A tantalum substitutional on hafnium paired with a missing oxygen atom (Ta_Hf–v_O) in HfZrO4 [Pc, #7] (polar orthorhombic phase, Hf and Zr in alternate (001) planes, charge 0, spin 1/2, on the O site with 2 Hf and 2 Zr at a mean 2.19 Å, about C1 symmetry, nucleus: Zr with 6 O at 2.07 to 2.21 Å, 3.32 Å from the atom with the most spin) was studied in hybrid DFT (HSE06), where its Voronoi atomic spin population ρ equals 0.028 electrons and its d-projected spin magnetization within the atom's PAW sphere equals 0.015 electrons. Within r²SCAN on HSE06 geometries, a fluorine substitutional on oxygen paired with a zirconium substitutional on lanthanum (F_O–Zr_La) in A-La2O3 (charge -1, spin 1/2, on the O site with 6 La at a mean 2.73 Å, about C1 symmetry, nucleus: F with 5 La at 2.61 to 2.93 Å and 2 O at 2.94 to 2.98 Å, part of the defect, 2.77 Å from the atom with the most spin) (remark: the cell is far too small for this state) is found to have a Voronoi atomic spin population ρ of 0.001 electrons. Within PBEsol on HSE06 geometries, an yttrium substitutional on hafnium paired with hydrogen at an interstitial site (Y_Hf–H_i) in HfO2 [Pca21, #29] (charge +1, spin 1/2, about C1 symmetry, nucleus: Hf with 7 O at 2.03 to 2.31 Å, 4.53 Å from the atom with the most spin) (remark: the electron may be partly the host's own) is found to have a Voronoi atomic spin population ρ of 0.001 electrons. A cobalt substitutional on tin (Co_Sn) in tetragonal rutile SnO2 (charge +1, spin 1, about C2v symmetry, nucleus: Sn with 6 O at 2.03 to 2.28 Å, 3.92 Å from the atom with the most spin, mean of 2 alike) was studied in r²SCAN on HSE06 geometries (remark: the ground state is unsure), where its Voronoi atomic spin population ρ equals -0.006 electrons. Within r²SCAN on HSE06 geometries, Hg on Si's site in beta-Si3N4 [P63/m] (charge -1, spin 1/2, about Cs symmetry, nucleus: Si with 4 N at 1.69 to 1.73 Å, 1.69 Å from the atom with the most spin) is found to have a Voronoi atomic spin population ρ of 0.004 electrons. Within hybrid DFT (HSE06), a beryllium substitutional on silicon paired with a titanium substitutional on silicon (Be_Si–Ti_Si) in 4H-SiC (4H polytype, charge -1, spin 1/2, on the hexagonal site of Si and the quasi-cubic site of Si, about C1 symmetry, nucleus: Si with 4 C at 1.86 to 1.90 Å, 1.86 Å from the atom with the most spin, the 3rd highest in isotropic coupling's size of 3 such) is found to have a Voronoi atomic spin population ρ of 0.005 electrons, a net s-electron spin within the atom's projector augmented-wave sphere of -0.003 electrons, a p-orbital spin population in the atom's PAW sphere of -0.007 electrons and a d-projected spin magnetization within the atom's PAW sphere of 0.009 electrons. Within hybrid DFT (HSE06), Hg on Ga's site in wurtzite GaN [P63mc] (charge 0, spin 1/2, about Cs symmetry, nucleus: Hg with 4 N at 2.17 to 2.32 Å, part of the defect, 2.32 Å from the atom with the most spin) is found to have a Voronoi atomic spin population ρ of 0.077 electrons, a net s-electron spin within the atom's projector augmented-wave sphere of -0.018 electrons, a p-orbital spin population in the atom's PAW sphere of 0.025 electrons and a d-projected spin magnetization within the atom's PAW sphere of 0.067 electrons. W on Ge's site in diamond-cubic Ge [Fd-3m] (at the measured lattice, charge -1, spin 1/2, about D2d symmetry, nucleus: Ge with 1 W at 2.45 Å and 3 Ge at 2.45 to 2.46 Å, 2.45 Å from the atom with the most spin, mean of 4 alike) was studied in hybrid DFT (HSE06), where its Voronoi atomic spin population ρ equals 0.006 electrons, its net s-electron spin within the atom's projector augmented-wave sphere equals -0.006 electrons, its p-orbital spin population in the atom's PAW sphere equals -0.016 electrons and its d-projected spin magnetization within the atom's PAW sphere equals 0.008 electrons. A carbon substitutional on oxygen paired with a niobium substitutional on zirconium (C_O–Nb_Zr) in monoclinic ZrO2 [P21/c, #14] (charge 0, spin 1/2, on the O site with 4 Zr at a mean 2.21 Å, about C1 symmetry, nucleus: Nb with 6 O at 1.94 to 2.33 Å and 1 C at 2.01 Å, part of the defect, 2.01 Å from the atom with the most spin) was studied in r²SCAN on HSE06 geometries (remark: this charge is never the stable one), where its Voronoi atomic spin population ρ equals -0.011 electrons. Within DD-PBE0 on HSE06 geometries, a copper substitutional on zinc paired with a silicon substitutional on zinc (Cu_Zn–Si_Zn) in wurtzite ZnO [P63mc, #186] (charge +2, spin 1/2, about C1 symmetry, nucleus: Si with 4 O at 1.64 to 1.67 Å, part of the defect, 3.54 Å from the atom with the most spin) is found to have a Voronoi atomic spin population ρ of 0.000 electrons. B on Si's site next to P on Si's site in HfSiO4 [I41/amd] (charge +1, spin 1/2, about Cs symmetry, nucleus: Hf with 8 O at 2.07 to 2.34 Å, 3.91 Å from the atom with the most spin) was studied in hybrid DFT (HSE06), where its Voronoi atomic spin population ρ equals 0.000 electrons. Within PBEsol on HSE06 geometries, bismuth on a lattice site paired with selenium on a lattice site (Bi_Si–Se_Si) in diamond cubic Si (charge 0, spin 1/2, about C3v symmetry, nucleus: Si with 3 Si at 2.33 to 2.34 Å and 1 Se at 2.44 Å, with the most spin, mean of 3 alike) (remark: probably depends on the cell's size) is found to have a Voronoi atomic spin population ρ of 0.081 electrons. Within hybrid DFT (HSE06), a silicon substitutional on gallium paired with a missing phosphorus atom (Si_Ga–v_P) in zinc-blende GaP [F-43m, #216] (charge -1, spin 1/2, about C1 symmetry, nucleus: Ga with 4 P at 2.36 to 2.37 Å, 3.99 Å from the atom with the most spin) (remark: a lower, rearranged state exists) is found to have a Voronoi atomic spin population ρ of 0.025 electrons, a net s-electron spin within the atom's projector augmented-wave sphere of 0.008 electrons, a p-orbital spin population in the atom's PAW sphere of 0.012 electrons and a d-projected spin magnetization within the atom's PAW sphere of 0.003 electrons. Within r²SCAN on HSE06 geometries, the oxygen–vacancy pair (O_C–v_C) in diamond (C) (charge +1, spin 1/2, about Cs symmetry, nucleus: C with 3 C at 1.49 to 1.51 Å, 2.66 Å from the atom with the most spin) (remark: may be spin-contaminated) is found to have a Voronoi atomic spin population ρ of -0.419 electrons. Au on Al's site in alpha-Al2O3 [R-3c] (charge 0, spin 1, about C3 symmetry, nucleus: Au with 6 O at 2.06 to 2.16 Å, part of the defect and with the most spin) was studied in r²SCAN on HSE06 geometries, where its Voronoi atomic spin population ρ equals 0.933 electrons. Si on B's site next to a vacancy of B in h-BN [P63/mmc] (at the measured lattice, charge -1, spin 1/2, about C1 symmetry, nucleus: Si with 4 N at 1.64 to 1.92 Å, part of the defect, 4.01 Å from the atom with the most spin) was studied in r²SCAN on HSE06 geometries, where its Voronoi atomic spin population ρ equals 0.002 electrons. A lithium substitutional on aluminum paired with a scandium substitutional on aluminum (Li_Al–Sc_Al) in wurtzite AlN (charge -1, spin 1/2, about Cs symmetry, nucleus: Sc with 5 N at 2.03 to 2.78 Å, part of the defect, 2.05 Å from the atom with the most spin) was studied in r²SCAN on HSE06 geometries, where its Voronoi atomic spin population ρ equals 0.000 electrons. Within DD-PBE0 on HSE06 geometries, an aluminum substitutional on gallium paired with an iron substitutional on gallium (Al_Ga–Fe_Ga) in β-Ga2O3 [C2/m, #12] (charge +1, spin 2, on the Ga site with 6 O at a mean 2.00 Å and the Ga site with 6 O at a mean 2.00 Å, about C1 symmetry, nucleus: Fe with 6 O at 1.86 to 2.18 Å, part of the defect and with the most spin) (remark: the ground state is unsure) is found to have a Voronoi atomic spin population ρ of 3.665 electrons. A missing phosphorus atom paired with hydrogen at an interstitial site (v_P–H_i) in zinc-blende InP (charge +1, spin 1/2, about Cs symmetry, nucleus: P with 4 In at 2.54 to 2.56 Å, 2.56 Å from the atom with the most spin, mean of 2 alike) was studied in DD-PBE0 on HSE06 geometries (remark: this charge is never the stable one), where its Voronoi atomic spin population ρ equals 0.075 electrons. Within r²SCAN on HSE06 geometries, interstitial Ir in alpha-quartz SiO2 [P3221] (charge 0, spin 1/2, about C1 symmetry, nucleus: O with 2 Si at 1.63 to 2.03 Å and 1 Ir at 1.97 Å, 1.97 Å from the atom with the most spin) is found to have a Voronoi atomic spin population ρ of 0.043 electrons. Within PBEsol on HSE06 geometries, P on Ge's site next to interstitial O in zinc-blende SiGe [F-43m] (an ordered alloy, charge 0, spin 1/2, about Cs symmetry, nucleus: P with 1 O at 1.59 Å and 3 Si at 2.31 to 2.32 Å, part of the defect and with the most spin) (remark: this charge is never the stable one; probably depends on the cell's size; sensitive to the k-mesh) is found to have a Voronoi atomic spin population ρ of 0.080 electrons. Ge on Y's site in cubic Y2O3 [Ia-3] (charge 0, spin 1/2, on the Y site with 6 O at a mean 2.28 Å, about C3 symmetry, nucleus: Y with 6 O at 2.27 to 2.32 Å, 5.45 Å from the atom with the most spin, mean of 3 alike) was studied in hybrid DFT (HSE06) (remark: this charge is never the stable one), where its Voronoi atomic spin population ρ equals 0.000 electrons.